Crystal & Symmetry & System & Functional & Remark & Maximum host-atom displacement Δr$_{max}$ [angstrom] \\
\hline
HfZrGe$_{2}$O$_{8}$ & C2, monoclinic & neutral V$_{O}$ (site 2 of 2), 24-site supercell & r2SCAN & - & 0.310 \\
Hf3TiN4 & Pm-3m & neutral H interstitial, 32-atom cell & r2SCAN & - & 0.164 \\
Sc6GaAlC2 & P4/mmm & neutral Ga interstitial, 30-atom cell & PBEsol & - & 1.091 \\
Zn$_{3}$GeO$_{4}$ & R3m, rhombohedral & neutral V$_{Zn}$ (site 1 of 3), 32-site supercell & rev-vdW-DF2 & doubtful: the cells may differ in a second way, such as a distortion that only some of them made, so their differences needn't come from the stated change & 1.809 \\